Calculated properties

crystal & symmetry & case & functional & remark & result & experimental value \\
\hline
Cd3O2S & Cc & S on Cd's site, site 4a at 0 0.08 0, in the growth that favours it most & r²SCAN with HSE06 band edges & further charges may be stable & E$_{form}$ at the VBM (q = +4) -1.48 eV; E$_{form}$ at the VBM (q = +2) 0.27 eV & - \\
MnPd3Pt & Cmcm & - & r²SCAN & - & EFG V$_{zz}$ (Pt) 2.42 ×10²¹ V/m²; EFG asymmetry parameter η at the Pt site 0.01 & - \\
Zr6TiRh5 & Immm & - & r²SCAN + spin-orbit coupling & - & MAE density 0.013 MJ/m³; MAE 0.017 meV per magnetic atom & - \\
indium ruthenium oxide (InRuO$_{4}$) & P2$_{1}$/c, #14 & - & r²SCAN & - & MFA critical temperature T$_{c}$ 305 K; Θ$_{CW}$ -346 K; energy span of the magnon dispersion 68 meV; maximum magnon velocity 29 km s⁻¹ & - \\
ZrMn6Si6 & P6/mmm & - & r²SCAN + spin-orbit coupling & - & MAE density 0.090 MJ/m³; MAE 0.016 meV per magnetic atom & - \\
cerium nickel sulfide (Ce$_{2}$NiS$_{4}$) & P2$_{1}$/m, #11 & - & r²SCAN & - & avg. Bader vol. (Ce) 19.2 Å3; avg. Bader vol. (Ni) 11.7 Å3; avg. Bader vol. (S) 23.7 Å3 & - \\
YBiO4 & P2/c & W on Bi's site, in equilibrium with the phases into which the crystal would decompose & r²SCAN with HSE06 band edges & further charges may be stable & E$_{form}$ at the VBM (q = +1) -1.72 eV; E$_{form}$ at the VBM (q = 0) 0.43 eV & - \\
MgCu2 & Fd-3m & - & OFR2 & - & compressional wave velocity v$_{p}$ 5.18 km s⁻¹; transverse sound velocity 2.65 km s⁻¹; θ$_{Debye}$ 368 K & Debye temperature = 332 K (C15) \\
nickel zinc boride (Ni$_{20}$Zn$_{3}$B$_{6}$) & Fm$\bar{3}$m, #225 & - & r²SCAN & - & lowest plasmon frequency 16.92 eV & - \\
FeLiGe$_{2}$O$_{6}$ & C2/c, #15 & - & r²SCAN + spin-orbit coupling & - & Fe orbital moment for magnetization along [1 0 0.53] 0.014 μB; Fe orbital moment for magnetization along [−0.04 0 1] 0.015 μB & - \\
Co-Ni-Pt compound Co$_{4}$Ni$_{8}$Pt & C2/m, #12 & - & r²SCAN & - & EFG V$_{zz}$ (Pt) 3.52 ×10²¹ V/m²; EFG asymmetry parameter η at the Pt site 0.34 & - \\
ZnGeAsP & R3m, #160 & - & r²SCAN & - & r.m.s. amplitude of thermal vibration of P along the c-axis at T = 298 K 0.095 Å; root mean square atomic displacement (P, ⊥ c, 298 K) 0.094 Å & - \\
LaAs$_{2}$ (lanthanum diarsenide) & P2$_{1}$/c, #14 & substitutional Ge impurity at the As site, on the 4e position, fractional coordinates 0.28, 0.62, 0.45 & HSE06 & - & acceptor level (−1/0) above E$_{v}$ 0.12 eV; acceptor level (−1/0) below E$_{c}$ 0.28 eV & - \\
rhombohedral Li2CaMnCl6 (lithium calcium manganese chloride) & R3, rhombohedral & - & r²SCAN + spin-orbit coupling & - & MAE density -0.0022 MJ/m³; MAE -0.0031 meV per magnetic atom & - \\
Yb-Mg-Ni compound YbMgNi$_{4}$ & F$\bar{4}$3m, #216 & - & r²SCAN & - & electronic density of states at the Fermi level N(E$_{F}$) 1.29 per eV per atom & - \\
Cu2Hg2SF6 & Fd-3m & - & r²SCAN & - & Hg quadrupolar coupling constant C$_{Q}$ (absolute value) 513 MHz; highest nuclear quadrupole resonance frequency of mercury 256 MHz & - \\
tetragonal strontium magnesium molybdate & - & temperature: 300 K & r²SCAN & - & % of heat-carrying phonon scattering from 4ph processes 17; wave-like tunneling share of κ$_{L}$ in percent 25 & - \\
BiAg$_{2}$SbSe$_{4}$ & I$\bar{4}$m2, #119 & - & r²SCAN & - & EFG V$_{zz}$ (Bi) -3.70 ×10²¹ V/m²; EFG asymmetry parameter η at the Bi site 0.00; Bi quadrupolar coupling constant C$_{Q}$ (absolute value) 37.7 MHz; highest nuclear quadrupole resonance frequency of bismuth 6.28 MHz; EFG V$_{zz}$ (Sb) 3.52 ×10²¹ V/m²; EFG asymmetry parameter η at the Sb site 0.00 & - \\
Bi4Ti3O12 & Pc & neutral Ti vacancy, site 2a at 0.83 0.25 0.49, Ti-rich & r²SCAN & - & change in total magnetic moment 2 μB & - \\
Na2PdO2 & Immm & V on Pd's site & HSE06 & - & acceptor level (−1/0) above E$_{v}$ 2.50 eV; acceptor level (−1/0) below E$_{c}$ 0.61 eV & - \\
hexagonal Zr$_{5}$Al$_{3}$C(0001) deposited on cubic TmAu(111) & - & - & r²SCAN+rVV10 & the work of separation and contact potential missed their lab checks & work per unit area to separate the interface into two free surfaces 3.15 J/m2; contact potential difference Φ(Zr$_{5}$Al$_{3}$C) − Φ(TmAu) -0.51 eV & - \\
RbCsAs$_{2}$P & Fmmm, #69 & - & r²SCAN+rVV10 shifted to the HSE06 gap & - & coefficient of direct absorption for 589 nm light 41 per μm & - \\
hexagonal BN(0001) deposited on SiO$_{2}$(101) [I$\bar{4}$2d] & - & - & r²SCAN+rVV10 & - & work per unit area to separate the interface into two free surfaces 0.17 J/m2; minimum interfacial distance 2.70 Å; dipole potential step across the interface 0.07 eV & - \\
sodium phosphide (NaP$_{15}$) & P$\bar{1}$, #2 & - & HSE06 + spin-orbit coupling & - & conductivity-to-relaxation-time ratio (undoped, most conductive direction, 900 K) 6.2e-05 ×10¹⁸ per Ω m s; electrical conductivity divided by relaxation time (undoped, second-best conducting axis, 900 K) 2.8e-05 ×10¹⁸ per Ω m s; electrical conductivity divided by relaxation time (undoped, third-best conducting axis, 900 K) 1.8e-05 ×10¹⁸ per Ω m s & - \\